Computed values

Formula & Symmetry & System & Theory & Remark & Result \\
\hline
hydroxylated (101) face of α-cristobalite (SiO$_2$) bearing 4.9 Q³ silanols per nm² & - & etch step (*O)3SiF + HF(g) + H2O(g) → (*O)2SiF2 + *OH + H2O(g) (HF breaking the Si-O back bond, with H2O as the proton's relay; biaxially strained by -2%), 1.57 nm² slab model & RPBE//r2SCAN+rVV10 & not checked against measurements & pre-reaction coadsorption energy of the two molecules (negative values indicate binding) -0.71 eV; net energy change from isolated reactants to isolated products 0.56 eV; net energy change from separated reactants to separated products at the best site located -0.07 eV; energy of reaction from infinitely separated reactants to surface-bound products prior to desorption 0.23 eV \\
hexagonal La2O3 & P-3m1 & Ge on La's site next to Si on La's site, charge -1, spin 1/2, about C1 symmetry, nucleus: La with 7 O at 2.36 to 2.80 Å, 3.41 Å from the atom with the most spin & DD-PBE0 on HSE06 geometries & this charge is never the stable one; the isotropic part lacks core polarization & ¹³⁹La isotropic hyperfine coupling constant -9.44 MHz; axial component T of the ¹³⁹La A-tensor (A∥ = a$_{iso}$ + 2T) 3.04 MHz \\
carbon substituting for oxygen near the interface of amorphous HfO$_2$ on amorphous In$_3$GaZn$_2$O$_8$ & - & a-In$_3$GaZn$_2$O$_8$ side of interface 1, d = 2.5 Å & DFT-r2SCAN & one site in one model; shallow levels aren't counted; includes a wider rearrangement of the stack; its depth differs with its charge & stable defect charge from VBM to CBM of amorphous In$_3$GaZn$_2$O$_8$ 6 e \\
Ge(001)-2x1:H & - & reaction SnCl4(g) + H* → SnCl3* + HCl(g) (exchange with a surface group; the two bonds swap partners) at a surface Sn atom next to Ge, lateral cell area of 2.56 nm² & HSE06-D3(BJ)//r2SCAN+rVV10 with a ωB97M-V cluster correction & not checked against measurements & surface reaction barrier from the adsorbed reactant, E$_{act}$ 1.53 eV; saddle-point energy relative to the separated reactants 0.94 eV; reverse barrier from the adsorbed products 1.94 eV; maximum uphill energy along the full pathway through desorption, from any state to any later one 1.53 eV \\
a P vacancy near the interface of Al2O3 on In-terminated InP(001) & - & 8.0 Å into the InP from interface 1, the upper cation-terminated (001) face of InP against Al2O3, at a site bonded to 4 In & TASK & one site in one model; a metastable level in HSE06; the same calculation in HSE06 missed its lab check & (+1/0) charge transition level above the VBM of InP 0.83 eV; (0/-1) charge transition level above the VBM of InP 0.69 eV \\
second saddle point on the pathway for aqueous-phase Si–N cleavage by H$_3$PO$_4$ in a Si(NH$_2$)$_3$–NH$_2$ cluster representing silicon nitride & - & 1 further explicit water, etchant at 1 mol/L, associative path; at this point: Si-N breaks & B3LYP-D4/C-PCM & - & r(Si–N_leaving) 3.018 Å; magnitude of the imaginary wavenumber 82 cm-1 \\
aminated m-HfO$_2$(001) with 3.8 bridging NH$_2$/nm² and 3.8 bridging OH/nm² & - & surface Hf atom (bonded to 5 O and N, and to N of the adsorbate; 1.2 Å below the adsorbate-free surface's top heavy atom) beside intact adsorbed pyridine, surface coverage 0.95 nm⁻² & PBEsol ΔSCF on r2SCAN+rVV10 geometries & its lab check passed, but had no case like this; the surface is metastable, as it has a lower form; less sure for a transition metal in a compound & hafnium 4f7/2 core-electron binding energy shift (ΔCEBE) from the same level in the substrate -0.13 eV \\
ferroelectric LiNbO3 & R3c & Mn on Nb's site & DFT-HSE06 & a further charge may be stable; this method missed its lab check & upper limit of the stable charge-state range 2 e \\
amorphous Ga-Zn oxide (Ga:Zn = 2:1) & - & Ga atom (bonded to 4 O; 3.99 Å from the defect) at interstitial H (charge -1; as a hydroxyl; nearest metals Zn at 2.3 Å, Ga at 2.4 Å, Ga at 2.5 Å, Zn at 2.6 Å and Ga at 3.3 Å) & DFT-r2SCAN & such values missed their lab check; a learned potential made the glass; it may ionize in a larger cell; metals trap two of the electrons & gallium-71 quadrupolar coupling C_Q -11.0 MHz; electric-field-gradient (EFG) asymmetry η 0.64 \\
amorphous In-Ga-O with In:Ga = 1:5 & - & Ga atom (bonded to 4 O; 2.30 Å from the defect) at interstitial H (charge -1; as H on metal; nearest metals In at 1.7 Å, Ga at 2.3 Å, Ga at 2.7 Å, Ga at 2.9 Å and Ga at 3.0 Å) & HSE06 on r2SCAN geometries & such values missed their lab check; a learned potential made the glass; usually not the lowest form at this charge; includes a lasting rearrangement of the glass; the sign means little, as η is near 1 & gallium-71 quadrupolar coupling C_Q 23.4 MHz \\
Si(100) (2×1) surface with two H per dimer, one on each dimer atom & - & reaction Si-H* + NiCp2 → Si-Ni(C5H5)* + CpH (ligand exchange on a hydrogen-ended surface), lateral cell area of 1.18 nm² & r2SCAN+rVV10 & - & zero-point energy correction to the adsorption energy before reaction 0.01 eV; ZPE correction to the reaction energy, separated reactants → separated products 0.06 eV \\
hydroxylated monoclinic ZrO$_2$ ($\bar{1}$11) facet with 4.5 μ-OH groups per nm² & - & Hf atom (bonded to O and 11 C, and to O of the surface) of intact adsorbed Hf(MeCp)2Me(OMe), surface coverage 0.75 nm⁻² & r2SCAN+rVV10 & - & internuclear distance of the hafnium-oxygen bond 2.22 Å; length of the shortest hafnium–carbon bond 2.30 Å; d$_{max}$(Hf–C) 2.69 Å; Hf–O(surf) bond length 2.26 Å; height z (z = 0 at the top heavy atom of the adsorbate-free surface) 2.1 Å \\
Ti diffusion along the (11-23)[1-100] symmetric tilt grain boundary in hcp Ru & - & - & RPBE & the same calculation in r2SCAN missed its lab check; may depend on the cell's width & E$_a$ along [11$\bar{2}$$\bar{2}$], with any defect formation energy included 2.52 eV; activation energy in the easiest direction minus the bulk value -2.27 eV; E$_a$,gb(min) − E$_a$,bulk + ΔE$_{seg}$ -3.05 eV \\
clean Re(0001) & - & ordered monolayer of the phosphonic acid C12H27O3P (R-PO(OH)2 → RPO3H* + ½ H2, R = dodecyl), packing density 5.08 molecules/nm², 1 per supercell & rev-vdW-DF2 & this kind of calculation missed its lab check; such tilts were far too large & chain tilt θ$_t$ away from the perpendicular to the surface 32 degrees \\
adsorbate-free rutile-type SnO$_2$(110) & - & ordered monolayer of the amine C18H39N (R-NH2 → RNH2*, R = octadecyl), packing density 2.33 molecules/nm², 1 per supercell & rev-vdW-DF2 & this kind of calculation missed its lab check; sensitive to the slab's thickness; such tilts were far too large & chain tilt θ$_t$ away from the perpendicular to the surface 66 degrees \\
clean Pt(111) & - & F atom (bonded to Pt of the surface) of adsorbed atomic F, surface coverage 0.94 nm⁻² & PBEsol ΔSCF on r2SCAN+rVV10 geometries & not checked against measurements & F 1s binding energy shift relative to F bonded to H in gas-phase HF (work function of the adsorbate-free surface added) -6.97 eV \\
O diffusion along the coincidence interface of Ir(111) with two sheets of graphene & - & 13:16 coincidence cell, 13.9° rotation, graphene strained -0.5% and -0.5% & r2SCAN+rVV10 & the same calculation in r2SCAN missed its lab check; an idealized interface & segregation energy relative to the most stable site in bulk Ir (negative = favourable) -3.70 eV \\
interstitial H in amorphous In-Ga-Mg oxide (In:Ga:Mg = 1:1:1) & - & 154-atom sample no. 1 & DD-PBE0 + transition-state theory with r2SCAN prefactors & a learned potential made the glass; the activation energy is too high, to judge by measurements on In-Ga-Zn oxides; corrected for the glass's own relaxation & log10 D (cm²/s) at 100 °C, E$_F$ at the CBM, with trapping in charge state -1 -29.5; log10 D (cm²/s) at 200 °C, E$_F$ at the CBM, with trapping in charge state -1 -22.9; log10 D (cm²/s) at 300 °C, E$_F$ at the CBM, with trapping in charge state -1 -18.7; log10 D (cm²/s) at 400 °C, E$_F$ at the CBM, with trapping in charge state -1 -15.7 \\
amorphous In-Zn-O with In:Zn = 5:1 & - & O atom (neighbours In at 2.10 Å (which has 5 O), In at 2.12 Å (5 O), In at 2.30 Å (6 O), In at 2.31 Å (5 O); 2.43 Å from the defect) at an O vacancy (charge 0; the missing O was bonded to 4 In; nearest metals In at 1.9 Å, In at 2.3 Å, In at 2.5 Å, In at 2.7 Å and Zn at 3.1 Å), 1 eV smearing, energy calibration from the experimental ZnO peak position & LAK with a full core hole on r2SCAN geometries & not checked against measurements; a learned potential made the glass; it may ionize in a larger cell & σ$_{peak}$ (O K-edge absorption, 1st of 3 peaks) 0.99 Mb; O K-edge absorption cross section at the 2nd of 3 peaks 0.80 Mb; σ$_{abs}$ at the 3rd of 3 O K-edge peaks 0.60 Mb \\
Al_ad on free-standing ML GaTe & - & - & r2SCAN+rVV10 & the same atoms are lower as another defect; not checked against measurements & binding energy of the free neutral atom to the sheet (positive if bound) 1.09 eV \\
MgO (magnesium oxide) & - & Al on the Mg site next to B on the Mg site, q = +1, point group Cs & DFT-r2SCAN & - & interatomic distance d_B–O from the defect B, averaged over 3 adjacent O atoms 1.546 Å; interatomic distance d_Al–O from the defect Al, averaged over 4 adjacent O atoms 1.943 Å; total spin magnetic moment 1 μ_B \\
crystalline Si$_3$Ge (P-4m2) with 2.5×10²⁰ cm⁻³ of Ga impurities at 0.694% Si-site occupancy & - & ordered alloy, periodic neutral dopants, site beside 2 Si and 2 Ge, undoped r2SCAN lattice, site symmetry mm2, no SOC & TASK on r2SCAN geometries & not checked against measurements; another form is close in energy, and other methods may prefer it & free-hole count per dopant 1 \\
hexagonal Zr & P6$_3$/mmc & vanadium on a lattice site & PBEsol on r2SCAN geometries & not checked against measurements & E$_{sol}$(V) vs. bulk V 1.09 eV \\
O adlayer on the mixed Al/Ru-terminated RuAl(110) surface & - & lateral cell area: 1.01 nm² & optB88-vdW//rev-vdW-DF2 & not checked against measurements; the surface itself rearranges & average formation energy per adsorbed species at 9.9 per square nanometre, relative to O$_2$ in the gas phase -3.26 eV; average formation energy per adsorbed species at 11.8 per square nanometre, relative to O$_2$ in the gas phase -3.25 eV \\